DFT results

compound; space group; case; theory; result
C₃Hf₂Ti; Cmmm, orthorhombic; -; DFT (PBEsol); "cell parameter a 4.521 angstrom; b 13.54 angstrom; unit-cell edge length c 4.516 angstrom; mass density 10.59 g cm⁻³; average nearest-neighbor distance ⟨d_NN⟩ 2.226 angstrom; minimum distance between any two atoms 2.186 angstrom"
AlAs₃In₂; I4̄m2, tetragonal; -; DFT (PBE); "cell parameter a 4.263 angstrom; unit-cell edge length c 18.09 angstrom"
Al₂NiTa; I4̄m2, tetragonal; -; DFT (PBE); "cell parameter a 3.809 angstrom; unit-cell edge length c 8.172 angstrom"
ordered W₀.₅Mo₀.₅SSe; P6̄m2, hexagonal; -; PBE+D3(BJ); "cell parameter a 3.213 angstrom; unit-cell edge length c 12.40 angstrom"
L12 AgAu₃; -; lithium substitutional on silver (Li_{Ag}), 1 in 8; DFT (PBEsol); "cell parameter a 4.065 angstrom; average nearest-neighbor distance at the 12-coordinate dopant site 2.844 angstrom; change in average atomic volume -0.656 %"
BN; P6̄m2, hexagonal; carbon substitutional on nitrogen (C_{N}) (site 1 of 2), 1 in 18; rev-vdW-DF2; "cell parameter a 2.522 angstrom; unit-cell edge length c 6.457 angstrom; average nearest-neighbor distance at the 3-coordinate dopant site 1.506 angstrom; change in average atomic volume 0.518 %"
Ga5AlN6; P3m1; C substituting for N (site 2 of 6), 1 in 24; DFT (PBEsol); "cell parameter a 3.169 angstrom; unit-cell edge length c 15.53 angstrom; average nearest-neighbor distance at the 4-coordinate dopant site 1.955 angstrom; change in average atomic volume 0.436 %"
CN₂Ta₃; Amm2, orthorhombic; -; DFT (PBEsol); "cell parameter a 2.911 angstrom; b 9.155 angstrom; unit-cell edge length c 5.171 angstrom; mass density 14.04 g cm⁻³; average nearest-neighbor distance ⟨d_NN⟩ 2.087 angstrom; minimum distance between any two atoms 2.036 angstrom"